We ran r2SCAN+rVV10 on InCd2AgS4 (space group Cmmm) and found that its shear modulus is 32 GPa and its tensile modulus is 85 GPa.
When Sr3BaTe2Se2 (space group R3m) is calculated with DFT (r2SCAN), the shear modulus is 24 GPa and the tensile modulus is 59 GPa.
When ZrHgSiTe (space group P4/nmm) is calculated with r2SCAN+rVV10, the shear modulus is 26 GPa and the tensile modulus is 62 GPa.
When Al2Ru3 (space group I4/mmm) is calculated with DFT (r2SCAN), the shear modulus is 139 GPa and the tensile modulus is 349 GPa.
When Hf3Zr2TaC4N2 (space group Pmma) is calculated with DFT (PBEsol), the shear modulus is 198 GPa and the tensile modulus is 478 GPa.
When TiZrGeSi3 (space group Pmma) is calculated with DFT (r2SCAN), the shear modulus is 98 GPa and the tensile modulus is 235 GPa.
When Ga8SbAs7 (space group F-43m) is calculated with DFT (r2SCAN), the shear modulus is 45 GPa and the tensile modulus is 111 GPa.
When Co2BaP2 (space group I4/mmm) is calculated with DFT (r2SCAN), the shear modulus is 54 GPa and the tensile modulus is 135 GPa.
We ran DFT (r2SCAN) on NbAgO3 (space group Pbcm) and found that its shear modulus is 49 GPa and its tensile modulus is 133 GPa.
When VTaC (space group P3m1) is calculated with DFT (r2SCAN), the shear modulus is 125 GPa and the tensile modulus is 322 GPa.
When Zn3MgTe4 (space group I-42m) is calculated with DFT (r2SCAN), the shear modulus is 21 GPa and the tensile modulus is 55 GPa.
When Bi2Pb2O4Se (space group I4/mmm) is calculated with r2SCAN+rVV10, the shear modulus is 20 GPa and the tensile modulus is 53 GPa.
We ran DFT (r2SCAN) on AlCoV8 (space group P4/mmm) and found that its shear modulus is 62 GPa and its tensile modulus is 162 GPa.
We ran r2SCAN+rVV10 on CuNdCl4 (space group I4_1/a) and found that its shear modulus is 19 GPa and its tensile modulus is 52 GPa.
When VGaSi7O18 (space group P1) is calculated with r2SCAN+rVV10, the shear modulus is 36 GPa and the tensile modulus is 81 GPa.
We ran DFT (r2SCAN) on Zr4RbO2N3 (space group R-3m) and found that its shear modulus is 99 GPa and its tensile modulus is 251 GPa.